Computed values

Crystal & Case & Method & Remark & Distance from Hf to the nearest Ti [Å] \\
\hline
substitutional Hf at the Ti site 1.0 Å below the Si-terminated C54-TiSi$_{2}$(111) surface & a < b < c setting & rev-vdW-DF2 & the clean surface is partly reconstructed & 3.14 \\